PBEsol predicts that a neutral B interstitial in Zn2Al3 (space group P-3m1) (35-atom cell, Al-rich) has an E_f of 0.5 eV.
LDA gives neutral Te_S in Pb4SSe2Te (space group P-1) (32-atom host supercell, chemical potentials taken from the elemental phases) (remark: doubtful: it includes the strain energy of another functional's geometry) an E_f of 0.3 eV.
PBEsol predicts that neutral V_Se (next to 3 In and 3 Sb) in a sheet of InSbSe3 (20-atom host supercell, chemical potentials taken from the elemental phases) has an E_f of 1.8 eV.
rev-vdW-DF2 predicts that a neutral Nb vacancy (site 4 of 5) in Ta2Nb9 (space group C2/m) (33-atom cell, Nb-rich) (remark: doubtful: it includes the strain energy of another functional's geometry) has an E_f of 3.0 eV.
HSE06 predicts that a neutral Hg vacancy (site 3 of 7) in Hg7SeTe6 (space group Cm) (42-atom cell, from the pure elements) (remark: doubtful: it includes the strain energy of another functional's geometry) has an E_f of 2.2 eV.
HSE06 gives neutral V_Mg in BaMgCu (space group P4/nmm) (24-atom host supercell, chemical potentials taken from the elemental phases) (remark: doubtful: it includes the strain energy of another functional's geometry) an E_f of 1.0 eV.
MACE-MPA-0 (machine-learned potential) gives neutral O_i in Mg7In2 (space group P-31m) (In-rich case, periodic cell with 27 atoms) an E_f of -4.7 eV.
r2SCAN+SOC predicts that a neutral C interstitial in Hf2Pd3Ag (space group P4mm) (24-atom cell, from the pure elements) (remark: doubtful: it includes the strain energy of another functional's geometry) has an E_f of 1.3 eV.
LDA gives neutral Mg_Cu (6-fold site) in MgCu5 (space group F-43m) (Cu-rich case, periodic cell with 48 atoms) (remark: doubtful: it includes the strain energy of another functional's geometry) an E_f of 0.2 eV.
TM gives neutral V_Bi in Hf3B2Bi (space group P6_3/mmc) (36-atom host supercell, chemical potentials taken from the elemental phases) (remark: doubtful: it includes the strain energy of another functional's geometry) an E_f of 2.6 eV.
optB88-vdW gives a neutral I vacancy in CrI3 (space group P-31m) (24-atom cell, Cr-rich) (remark: doubtful: it includes the strain energy of another functional's geometry) an E_f of 1.1 eV.
HSE06 gives neutral V_Sn in SnTe (space group P-3m1) (Te-rich case, periodic cell with 36 atoms) (remark: doubtful: it includes the strain energy of another functional's geometry) an E_f of -0.6 eV.
PBEsol gives neutral V_Ge in SrPd2GeP (space group I4mm) (25-atom host supercell, chemical potentials taken from the elemental phases) an E_f of 1.5 eV.
MACE-MPA-0 (machine-learned potential) gives a neutral Au vacancy (site 2 of 3) in Sr2Au4ZnGe3 (space group P-4m2) (30-atom cell, from the pure elements) an E_f of 1.0 eV.
mBEEF predicts that a neutral Cu-on-Sn antisite (next to 2 Au, 2 Cu and 8 Pd) in Pd6AuCu2Sn3 (space group Pmmm) (24-atom cell, from the pure elements) (remark: doubtful: it includes the strain energy of another functional's geometry) has an E_f of 0.8 eV.
SevenNet-l3i5 (machine-learned potential) predicts that a neutral Sn vacancy (site 2 of 2) in β-LiSn (space group I41/amd) (24-atom cell, Li-rich) has an E_f of 0.0 eV.
r²SCAN gives neutral V_Rh in RhCo6Pt (space group P4/mmm) (32-atom host supercell, chemical potentials taken from the elemental phases) an E_f of 2.1 eV.
r2SCAN+D3(BJ)-ATM predicts that a neutral Ga-on-Sc antisite in ScHfCuGa (space group F-43m) (32-atom cell, from the pure elements) (remark: doubtful: it includes the strain energy of another functional's geometry) has an E_f of 1.1 eV.
r2SCAN+D3(BJ)-ATM predicts that neutral V_Cu (site 4 of 4) in MgY3Cu8 (space group Cm) (36-atom host supercell, chemical potentials taken from the elemental phases) (remark: doubtful: it includes the strain energy of another functional's geometry) has an E_f of 1.3 eV.
r2SCAN+D3(BJ) gives neutral Sb_In in In2Al5Sb7 (space group I-4m2) (28-atom host supercell, chemical potentials taken from the elemental phases) (remark: doubtful: it includes the strain energy of another functional's geometry) an E_f of 1.9 eV.
PBEsol gives a neutral O interstitial in Ni4CuIn (space group F-43m) (24-atom cell, from the pure elements) (remark: not the ground state; doubtful) an E_f of -0.4 eV.
PBEsol gives neutral v_Ag in BeAgVO4 (space group I-4) (35-atom host supercell, chemical potentials taken from the elemental phases) an E_f of 0.7 eV.
HSE06+D3(BJ) predicts that a neutral Nb vacancy (site 2 of 2) in Nb2WVS8 (space group Pmm2) (24-atom cell, from the pure elements) (remark: doubtful: it includes the strain energy of another functional's geometry) has an E_f of 5.2 eV.
HSE06 predicts that neutral V_Te (site 2 of 5) in Mg2Cd4SeTe5 (space group Pmm2) (24-atom host supercell, chemical potentials taken from the elemental phases) (remark: doubtful: it includes the strain energy of another functional's geometry) has an E_f of 3.2 eV.
r2SCAN+rVV10 gives neutral Cl_i in Tl2MnGeCl6 (space group R-3) (30-atom host supercell, chemical potentials taken from the elemental phases) (remark: not the ground state; doubtful: it includes the strain energy of another functional's geometry) an E_f of 0.0 eV.
HSE06 predicts that neutral Al_In in InAl2BN4 (space group P-42m) (32-atom host supercell, chemical potentials taken from the elemental phases) has an E_f of -3.9 eV.
PBEsol predicts that a neutral Y vacancy (site 2 of 2) in Y3Ni7Ge4 (space group C2/m) (28-atom cell, from the pure elements) has an E_f of 4.0 eV.
r2SCAN+rVV10+SOC gives neutral V_Sn (site 1 of 2) in PbSn2S3 (space group P-1) (36-atom host supercell, chemical potentials taken from the elemental phases) (remark: doubtful: it includes the strain energy of another functional's geometry) an E_f of 2.3 eV.
HSE06 gives a neutral S vacancy (next to 1 Nb and 2 V) in a sheet of VMoNbS6 (27-atom cell, from the pure elements) (remark: doubtful: it includes the strain energy of another functional's geometry) an E_f of 1.0 eV.
r²SCAN predicts that neutral V_O (next to 1 Al and 1 Zr) in Sr3ZrAl2O9 (space group P-3m1) (45-atom host supercell, chemical potentials taken from the elemental phases) has an E_f of 0.0 eV.
LDA gives neutral Ga_Si in Sc3NiGa3Si2 (space group P31m) (27-atom host supercell, chemical potentials taken from the elemental phases) (remark: doubtful: it includes the strain energy of another functional's geometry) an E_f of -0.1 eV.
r²SCAN gives neutral Zr_i in Zr3VC2 (space group P6_3/mmc) (36-atom host supercell, chemical potentials taken from the elemental phases) (remark: not the ground state) an E_f of -1.3 eV.